PBEsol run on ordered Ge0.25Si0.75O2 [#5], -3% [001] uniaxial strain, lateral dimensions fixed finished: ⟨dNN⟩ = 1.634 Å, shortest center-to-vertex distance in the O coordination polyhedron = 1.620 Å, longest O bond length in the first coordination shell = 1.744 Å
PBEsol run on sigma-phase AlTa2, +1% [110] uniaxial strain, lateral dimensions fixed finished: ⟨dNN⟩ = 2.650 Å, shortest center-to-vertex distance in the Ta coordination polyhedron = 2.563 Å, longest Ta bond length in the first coordination shell = 3.309 Å
PBE run on Cs2O (cesium oxide) [#166], ε_biax = -3% in the (0001) plane, all other strains zero finished: ⟨dNN⟩ = 2.855 Å, shortest center-to-vertex distance in the O coordination polyhedron = 2.855 Å, longest O bond length in the first coordination shell = 2.855 Å
PBEsol run on ZrNiSi2 [Pmn21], +1.5% biaxial strain in the (100) plane, other dimensions held finished: ⟨dNN⟩ = 2.457 Å, shortest center-to-vertex distance in the Zr coordination polyhedron = 2.729 Å, longest Zr bond length in the first coordination shell = 3.429 Å